formula & space group & case & method & remark & highest zone-center phonon [cm-1] \\
\hline
KAuO & P63/mmc & - & SevenNet-0 (machine-learned potential) & without LO-TO splitting & 154 \\
hexagonal GeSb4Te7 & - & ε_biax = -2.4% in the (0001) plane & LDA & without LO-TO splitting & 180 \\
CaMg2Sb2 & P-3m1 & - & SevenNet-l3i5 (machine-learned potential) & without LO-TO splitting & 211 \\
trigonal ZrSiC2 & P3m1, trigonal & - & MACE-MPA-0 (machine-learned potential) & without LO-TO splitting & 650 \\
tetragonal GeWO5 & I4mm, tetragonal & - & PBE & without LO-TO splitting & 1022 \\
cubic InZr3N4 & Pm-3m, cubic & - & SevenNet-0 (machine-learned potential) & without LO-TO splitting & 389 \\
monoclinic Cu4AgAs3S4 & Pm, monoclinic & - & PET-OMAD-S (machine-learned potential) & without LO-TO splitting & 363 \\
cubic perovskite PbCsBr3 & - & - & CHGNet 0.3.0 (machine-learned potential) & without LO-TO splitting & 97 \\
trigonal SnTiS3Se & P3m1, trigonal & - & PET-OMat-S+D3(BJ) (machine-learned potential) & without LO-TO splitting & 366 \\
rhombohedral SnMgN2 & R3m, rhombohedral & - & r2SCAN & without LO-TO splitting & 682 \\
monoclinic Mg4GeSnO8 & P2/m, monoclinic & - & PBEsol & without LO-TO splitting & 694 \\
rock-salt TaC & Fm-3m & -1% biaxial strain in the (001) plane & PBE & without LO-TO splitting & 571 \\